Calculated properties

Tl3OAt (P6_3/mmc) by EV93 -> computed band-gap energy 1.5 eV
ZnAlSbTe (R3m) by PET-OMAD-S (machine-learned potential) -> frequency of the lowest Γ-point optical mode (negative values denote imaginary frequencies) 47.22 1/cm
Mo5WTa6 (Immm), (001) facet, film thickness 6.8 Å by DFT (PBEsol) -> surface energy per unit area 3.1 J/m^2
AgAu9Mn2 (P4/mmm) by DFT (PBEsol) (remark: not the ground state) -> D(E) averaged from about 0.4 eV below to about 0.4 eV above E_F 0.485 states/eV per atom, spin polarization around the Fermi energy -41.46 %, maximum atom-resolved spin moment 4.196 μ_B